First-principles data

Formula; Space group; System; Method; Remark; Result
Hf0.5Zr0.5O2 (polar orthorhombic Pca2₁) doped with Dy on 6.25% of the cation sublattice and charge-balanced by vacancies on 1.56% of O sites; -; stress-free, one quasi-random Hf15Zr15Dy2O63 cell, lowest unconstrained path found for polarization reversal in 32 formula units; DFT-LDA; not checked against measurements; ΔE_sw (switching barrier) 34.4 meV per formula unit
reaction FeI(CO)3(g) + e⁻ → Fe(CO)3⁺(g) + I(g) + 2e⁻; -; -; ωB97M-V//ωB97X-D3(BJ); "not checked against measurements; far from the other functionals; a ground state's spin is unsure"; thermodynamic threshold energy at 0 K 9.12 eV
alpha-As2Te3; C2/m; Sn on Te's site, on the 4i site with 3 As neighbours at a mean 2.80 Å; HSE; "a further charge may be stable; this method missed its lab check"; highest stable charge state 0.00 e
GaN; -; Mn_Ga, charge -1, spin 5/2, about C3v symmetry, nucleus: N with 4 Ga at 1.95 to 1.96 Å, 3.23 Å from the atom with the most spin; HSE; -; "a_iso(¹⁴N) 0.56 MHz; nitrogen-14 anisotropic hyperfine parameter (A∥ − a)/2 0.19 MHz; e²Qq/h (¹⁴N) 0.06 MHz; Voronoi spin population of the atom 0.008 electrons; spin-up minus spin-down s occupation in the atom's PAW sphere 0.001 electrons; p-orbital spin population in the atom's PAW sphere 0.003 electrons"
water-induced Si–N bond scission in aqueous Si(OH)3-NHCH3 (a molecular model of SiCN); -; 3 further explicit waters, in pure water, associative path; r2SCAN-D4/SMD//B3LYP-D4; this method missed its lab check; "reactant-complex free energy at 25 °C, referenced to the free reactants -3.7 kJ mol⁻¹; relative Gibbs energy of intermediate 1 (adduct, 25 °C, separated reactants = 0) 32.7 kJ mol⁻¹; relative Gibbs energy of the adduct INT2 (25 °C, separated reactants as zero) -19.4 kJ mol⁻¹; ΔG(separated reactants → Si-N cleavage TS3) at 25 °C -5.9 kJ mol⁻¹; product-complex free energy at 25 °C, referenced to the free reactants -49.7 kJ mol⁻¹"
intact Ga–O bond near the amorphous Al2O3/amorphous InGaZnO4 interface; -; 1.1 Å into the amorphous InGaZnO4 from interface 2, total charge 0, reaction: Ga-O + H2 → Ga-H + H-O; HSE06 + transition-state theory with a kT/h prefactor; "one path at one site in one model; may include a change elsewhere in the stack; not checked against measurements"; "log10 of the ZPE-corrected forward rate constant in s⁻¹ at 125 °C 6.4; log10 of the ZPE-corrected forward rate constant in s⁻¹ at 400 °C 9.3"
germanium-doped tetragonal-phase ZrO2 (P42/nmc), doping level 9.38% of cation sites; -; stress-free, one quasi-random Zr29Ge3O64 cell; r2SCAN+rVV10; the cell is held, and may deform if free; effective infrared-active mode frequency 239 cm^-1
wurtzite Al0.75Sc0.25N with Zr on 6.25% of the cation sites and compensating vacancies on 2.08% of the cation sites; -; (0001) film at -1% biaxial strain, one quasi-random Al32Sc12Zr3N48 cell; r2SCAN+rVV10; -; "(Z*_11 + Z*_22)/2 of Al, mean, with axis 3 along c 2.64 e; mean Born dynamical charge of Al along [0001] or [001] (c axis) 2.74 e; (Z*_11 + Z*_22)/2 of Sc, mean, with axis 3 along c 3.02 e; mean Born dynamical charge of Sc along [0001] or [001] (c axis) 3.34 e; (Z*_11 + Z*_22)/2 of Zr, mean, with axis 3 along c 3.89 e; mean Born dynamical charge of Zr along [0001] or [001] (c axis) 4.62 e"